Simulation summary

We ran DFT (PBEsol) on a nitrogen-on-oxygen substitution (N(O)) in pyrite-type HAlO2 (1 of 16 replaced) and found that its substitution energy is 5.40 eV.

We ran DFT (PBEsol) on the (001) surface of ZrS2 (P21/c) (6.2 Å film) and found that its mean distance to the nearest neighbour is 2.422 Å, its distance between the film's outermost nuclei is 5.573 Å and its shortest distance between two atoms is 2.289 Å.

When ordered Ge0.75Si0.25O2 (P2) is calculated with hybrid DFT (HSE06), the calculated widest gap near the Fermi level is 4.620 eV and the calculated gap between filled and empty levels is 4.620 eV.

We ran r²SCAN+D4+SOC on a gallium-on-zinc substitution (Ga(Zn)) in ordered Mg0.5Zn0.5O (R-3m) (1 of 8 replaced) (remark: doubtful: it includes the strain energy of another functional's geometry) and found that its substitution energy is 1.47 eV.

When a 2D sheet of CdCl2 (R-3m) (2-layer) is calculated with PBE+D3(BJ), the electron affinity is 4.23 eV.

When a neutral vacant boron site (Va(B)) in GaBN2 (P3m1) (supercell of 36 atoms) is calculated with DFT (PBEsol) (remark: doubtful: the moment doesn't fit the electron count, so bands are partly filled on this k-mesh), the net spin moment of the cell is 1.734 μB and the largest spin moment on one atom is 0.287 μB.

We ran MACE-MPA-0 (machine-learned potential) on a (100)-oriented MoGeSi surface (Pnma) (slab thickness = 6.2 Å) and found that its surface energy is 1.79 J/m2.

When a (10-11)-oriented PtTe surface (R-3m) (slab thickness = 13.5 Å) is calculated with DFT (PBEsol), the mean distance to the nearest neighbour is 2.570 Å, the distance between the film's outermost nuclei is 13.99 Å and the shortest distance between two atoms is 2.556 Å.

When an yttrium-on-zirconium substitution (Y(Zr)) in ordered Hf0.75Zr0.25O2 (P-42m) (1 of 4 replaced) is calculated with DFT (r2SCAN), the net spin moment of the cell is 0.986 μB and the largest spin moment on one atom is 0.044 μB.

We ran PET-MAD-S 1.6 (machine-learned potential) on SrSi6 (Cmcm) and found that its volume is 19.2 Å³/atom.

We ran DFT (LDA) on MoSeTe (P63mc) and found that its hole mass (harmonic mean over directions) is 1.129 m_e.

We ran DFT (PBEsol) on a (001)-oriented ordered W0.5Mo0.5 surface (P21/m) (slab thickness = 10.3 Å) and found that its surface energy is 3.69 J/m2.

We ran DFT (PBEsol) on a 2D sheet of GeS and found that its electron affinity is 3.43 eV.

We ran DFT (PBE) on a chlorine-on-oxygen substitution (Cl(O)) (next to 2 Zr) in ordered BaZr0.5Ti0.5O3 (P4mm) (1 of 24 replaced) and found that its substitution energy is 4.42 eV.

We ran HSE06@PBE on AlBAsSb (R3m) and found that its calculated widest gap near the Fermi level is 1.330 eV and its calculated gap between filled and empty levels is 1.330 eV.

When a 2D sheet of TaSnSe4 (P2/m) (2-layer) is calculated with PBE+D3(BJ), the mean distance to the nearest neighbour is 2.611 Å, the height between the outermost atoms is 9.121 Å and the mean spacing of the layers is 5.953 Å.

When a neutral sulfur-on-molybdenum antisite (S(Mo)) in ZrMoS4 (P-6m2) (supercell of 54 atoms) is calculated with r²SCAN+D3(BJ), the density of states within about 0.4 eV of the Fermi level is 0.274 states/eV per atom.

We ran GFN1-xTB (tight binding) on TaW3S7Se (P3m1) and found that its density of states within about 0.4 eV of the Fermi level is 0.243 states/eV per atom.

When a neutral Sb-on-Mn antisite (site 2 of 2) in BiMn2SbO6 (R3) (30-atom cell) is calculated with DFT (PBEsol), the mean outward shift of the defect site's first shell of neighbours is 0.000 Å and the largest shift of a host atom is 0.294 Å.

We ran DFT (LDA) on a (10-10)-oriented HgS surface (P63mc) (slab thickness = 10.8 Å) (remark: doubtful: it includes the strain energy of another functional's geometry) and found that its surface energy is 0.58 J/m2.

When a (10-10)-oriented Hf2TiCN2 surface (P-3m1) (slab thickness = 5.5 Å) is calculated with PET-OMat-S (machine-learned potential), the surface energy is 2.57 J/m2.

We ran MACE-MPA-0 (machine-learned potential) on a platinum-on-nickel substitution (Pt(Ni)) (6-fold site) in HfNi5 (F-43m) (1 of 20 replaced) and found that its substitution energy is -0.38 eV.

When HfScB4 (Immm) is calculated with DFT (LDA), the density of states within about 0.4 eV of the Fermi level is 0.195 states/eV per atom.

We ran PBEsol+D3(BJ) on the (110) surface of tetragonal GeS2 (I-42d) (13.8 Å film) (remark: doubtful: it includes the strain energy of another functional's geometry) and found that its surface energy is 0.79 J/m2.